Simulation summary

Compound  Space group  Method  Volume [Å³/atom]
trigonal KCuMgSnS4  #144  hybrid DFT (HSE06)  24.4